Calculated properties

Q: What does r2SCAN meta-GGA give for a Zn atom (bonded to 4 O; to 5 O without the defect; 2.42 Å from the defect) at an O vacancy (charge 0; the missing O was bonded to 4 Zn; nearest metals Zn at 1.7 Å, Zn at 1.7 Å, Zn at 1.8 Å, Zn at 2.4 Å and Zn at 3.2 Å) in amorphous In-Zn oxide (In:Zn = 1:5) (remark: such values missed their lab check; a learned potential made the glass)?
A: The ⁶⁷Zn quadrupolar coupling constant C_Q is 40.6 MHz and the EFG asymmetry parameter η is 0.07.

Q: What does r2SCAN meta-GGA give for a Zn atom (bonded to 4 O; 3.65 Å from the defect) (the higher in coupling of 2 such) at an O vacancy (charge 0; the missing O was bonded to 1 In and 2 Zn; nearest metals Zn at 1.4 Å, Zn at 1.7 Å, In at 1.9 Å, Zn at 3.4 Å and Zn at 3.5 Å) in In-Zn-O in the amorphous phase (In:Zn at. ratio 1:1) (remark: such values missed their lab check; a learned potential made the glass)?
A: The ⁶⁷Zn quadrupolar coupling constant C_Q is 25.3 MHz and the EFG asymmetry parameter η is 0.57.

Task: estimate the LAK on r²SCAN geometries result for a Zn atom (bonded to 4 O at 1.87 to 2.01 Å) in amorphous indium gallium zinc oxide with an atomic ratio of In:Ga:Zn = 2:1:3 (undefected host, quenched structure no. 7) (remark: such values missed their lab check; a learned potential made the glass; the sign means little, as η is near 1).
Answer: ⁶⁷Zn quadrupolar coupling constant C_Q 15.2 MHz

Q: What does r2SCAN meta-GGA give for a Zn atom (bonded to 4 O; 2.88 Å from the defect) at interstitial H (charge -1; as a hydroxyl; nearest metals Zn at 2.5 Å, Zn at 2.5 Å, Zn at 2.6 Å, Zn at 2.6 Å and Zn at 2.9 Å) in amorphous Ga-Zn oxide (Ga:Zn = 1:5) (remark: such values missed their lab check; a learned potential made the glass; it may ionize in a larger cell; metals trap two of the electrons, and in HSE06 such forms are almost never as stable as charge +1; includes a lasting rearrangement of the glass)?
A: The ⁶⁷Zn quadrupolar coupling constant C_Q is -7.6 MHz and the EFG asymmetry parameter η is 0.79.

Q: What does HSE06 on r²SCAN geometries give for a Zn atom (with a share of the trapped electrons; neighbours O at 2.03, 2.04 and 2.04 Å; nearest metal In at 2.77 Å; 2.45 Å from the defect) at interstitial H (charge -1; as a hydroxyl; nearest metals Zn at 2.4 Å, Zn at 2.4 Å, Zn at 2.5 Å, Zn at 2.8 Å and In at 2.9 Å) in amorphous In-Ga-Zn oxide (In:Ga:Zn = 1:1:2) (remark: such values missed their lab check; a learned potential made the glass; it may ionize in a larger cell; metals trap two of the electrons, and in HSE06 such forms are almost never as stable as charge +1; includes a lasting rearrangement of the glass; the sign means little, as η is near 1)?
A: The ⁶⁷Zn quadrupolar coupling constant C_Q is -15.0 MHz and the EFG asymmetry parameter η is 0.96.

Task: estimate the LAK on r²SCAN geometries result for a Zn atom (bonded to 4 O; 2.88 Å from the defect) at interstitial H (charge -1; as H on metal; nearest metals Zn at 1.6 Å, In at 1.8 Å, Zn at 2.4 Å, Zn at 2.9 Å and Zn at 3.1 Å) in In-Zn-O in the amorphous phase (In:Zn at. ratio 1:2) (remark: such values missed their lab check; a learned potential made the glass; usually not the lowest form at this charge).
Answer: ⁶⁷Zn quadrupolar coupling constant C_Q 25.8 MHz

Task: estimate the LAK on r²SCAN geometries result for a Zn atom (bonded to 4 O; 2.40 Å from the defect) at interstitial H (charge +1; as a hydroxyl; nearest metals Zn at 2.3 Å, Zn at 2.4 Å, Zn at 2.6 Å, In at 2.8 Å and Zn at 3.0 Å) in amorphous indium gallium zinc oxide with an atomic ratio of In:Ga:Zn = 5:1:3 (remark: such values missed their lab check; a learned potential made the glass).
Answer: ⁶⁷Zn quadrupolar coupling constant C_Q 20.1 MHz

Task: estimate the r2SCAN meta-GGA result for a Zn atom (bonded to 5 O; 3.66 Å from the defect) at an O vacancy holding one H (charge +1; as H on metal; the missing O was bonded to 2 In and 2 Zn; nearest metals In at 1.8 Å, In at 2.1 Å, Zn at 2.4 Å, Zn at 2.7 Å and Zn at 2.9 Å) in amorphous In-Ga-Zn oxide (In:Ga:Zn = 5:1:6) (remark: such values missed their lab check; a learned potential made the glass; includes a lasting rearrangement of the glass).
Answer: ⁶⁷Zn quadrupolar coupling constant C_Q -12.4 MHz and EFG asymmetry parameter η 0.79

Task: estimate the LAK on r²SCAN geometries result for a Zn atom (bonded to 4 O; 3.96 Å from the defect) at an O vacancy (charge 0; the missing O was bonded to 3 In and 1 Ga; nearest metals In at 1.7 Å, In at 2.3 Å, Ga at 2.5 Å, Ga at 2.8 Å and In at 2.8 Å) in amorphous indium gallium zinc oxide with an atomic ratio of In:Ga:Zn = 2:3:1 (remark: such values missed their lab check; a learned potential made the glass).
Answer: ⁶⁷Zn quadrupolar coupling constant C_Q 22.3 MHz

Q: What does LAK on r²SCAN geometries give for a Zn atom (bonded to 4 O; 3.85 Å from the defect) at an O vacancy holding one H (charge -1; as H on metal; the missing O was bonded to 1 Ga and 3 Zn; nearest metals Zn at 1.7 Å, Ga at 1.9 Å, Zn at 1.9 Å, Zn at 2.0 Å and Zn at 3.5 Å) in amorphous Ga-Zn oxide (Ga:Zn = 1:2) (remark: such values missed their lab check; a learned potential made the glass; it may ionize in a larger cell; metals trap two of the electrons, and in HSE06 such forms are almost never as stable as charge +1; the sign means little, as η is near 1)?
A: The ⁶⁷Zn quadrupolar coupling constant C_Q is 39.8 MHz.

Task: estimate the HSE06 on r²SCAN geometries result for a Zn atom (neighbours O at 1.97, 2.07, 2.08 and 2.22 Å; H at 1.65 Å; nearest metal Zn at 2.97 Å; 1.65 Å from the defect) at interstitial H (charge -1; as H on metal; nearest metals Zn at 1.7 Å, Zn at 1.8 Å, Ga at 3.0 Å, Ga at 3.1 Å and Ga at 3.1 Å) in Ga-Zn-O in the amorphous phase (Ga:Zn at. ratio 1:1) (remark: such values missed their lab check; a learned potential made the glass; usually not the lowest form at this charge).
Answer: ⁶⁷Zn quadrupolar coupling constant C_Q -25.3 MHz and EFG asymmetry parameter η 0.65

Q: What does HSE06 on r²SCAN geometries give for a Zn atom (bonded to 6 O; 3.52 Å from the defect) at an O vacancy holding two H (charge 0; as two H on metals; the missing O was bonded to 1 In and 2 Zn; nearest metals Zn at 2.0 Å, In at 2.0 Å, Zn at 2.3 Å, In at 3.2 Å and Ga at 3.5 Å) in amorphous indium gallium zinc oxide with an atomic ratio of In:Ga:Zn = 3:1:2 (remark: such values missed their lab check; a learned potential made the glass)?
A: The ⁶⁷Zn quadrupolar coupling constant C_Q is 12.0 MHz.

Q: What does LAK on r²SCAN geometries give for a Zn atom (bonded to 4 O at 1.85 to 2.00 Å) in Ga-Zn-O in the amorphous phase (Ga:Zn at. ratio 2:1) (undefected host, quenched structure no. 4) (remark: such values missed their lab check; a learned potential made the glass)?
A: The ⁶⁷Zn quadrupolar coupling constant C_Q is -16.8 MHz.

Q: What does r²SCAN with semicore states give for a Zn atom (bonded to 5 O at 1.89 to 2.27 Å) in In-Zn-O in the amorphous phase (In:Zn at. ratio 2:1) (undefected host, quenched structure no. 6) (remark: such values missed their lab check; a learned potential made the glass)?
A: The ⁶⁷Zn quadrupolar coupling constant C_Q is -27.6 MHz.

Q: What does r²SCAN with semicore states give for a Zn atom (bonded to 4 O at 1.94 to 2.06 Å) in amorphous In-Ga-Zn oxide (In:Ga:Zn = 1:3:2) (defect-free, quenched sample 8) (remark: such values missed their lab check; a learned potential made the glass)?
A: The ⁶⁷Zn quadrupolar coupling constant C_Q is -19.4 MHz.

Task: estimate the HSE06 on r²SCAN geometries result for a Zn atom (neighbours O at 1.94, 2.00, 2.09 and 2.20 Å; H at 1.81 Å; nearest metal Zn at 2.82 Å; 1.81 Å from the defect) at interstitial H (charge -1; as H on metal; nearest metals Zn at 1.8 Å, Ga at 1.8 Å, Zn at 2.2 Å, Zn at 2.5 Å and Zn at 2.7 Å) in amorphous indium gallium zinc oxide with an atomic ratio of In:Ga:Zn = 1:1:4 (remark: such values missed their lab check; a learned potential made the glass; usually not the lowest form at this charge).
Answer: ⁶⁷Zn quadrupolar coupling constant C_Q 25.8 MHz and EFG asymmetry parameter η 0.53

Q: What does LAK on r²SCAN geometries give for a Zn atom (bonded to 4 O; 2.65 Å from the defect) at interstitial H (charge -1; as a hydroxyl; nearest metals Zn at 2.6 Å, Zn at 2.7 Å, Zn at 2.9 Å, Ga at 3.0 Å and In at 3.2 Å) in amorphous indium gallium zinc oxide with an atomic ratio of In:Ga:Zn = 1:3:6 (remark: such values missed their lab check; a learned potential made the glass; it may ionize in a larger cell; metals trap two of the electrons, and in HSE06 such forms are almost never as stable as charge +1; the sign means little, as η is near 1)?
A: The ⁶⁷Zn quadrupolar coupling constant C_Q is 10.8 MHz.

Q: What does LAK on r²SCAN geometries give for a Zn atom (bonded to 5 O; 2.41 Å from the defect) at an O vacancy with one H 2.4 Å away (charge -1; as H on metal; the missing O was bonded to 3 In and 1 Ga; the metals nearest to the vacant site are Ga at 1.4 Å, In at 1.9 Å, In at 2.1 Å, In at 2.5 Å and Ga at 3.4 Å) in non-crystalline InGaZnO$_{4}$ (remark: such values missed their lab check; a learned potential made the glass; it may ionize in a larger cell; metals trap two of the electrons, and in HSE06 such forms are almost never as stable as charge +1; the sign means little, as η is near 1)?
A: The ⁶⁷Zn quadrupolar coupling constant C_Q is 5.7 MHz.

Task: estimate the LAK on r²SCAN geometries result for a Zn atom (bonded to 5 O; 2.95 Å from the defect) at interstitial H (charge -1; as a hydroxyl; nearest metals Zn at 2.5 Å, In at 2.6 Å, In at 2.6 Å, Ga at 2.6 Å and In at 2.9 Å) in amorphous In-Ga-Zn oxide (In:Ga:Zn = 3:1:1) (remark: such values missed their lab check; a learned potential made the glass; metals trap two of the electrons, and in HSE06 such forms are almost never as stable as charge +1; includes a lasting rearrangement of the glass).
Answer: ⁶⁷Zn quadrupolar coupling constant C_Q -22.7 MHz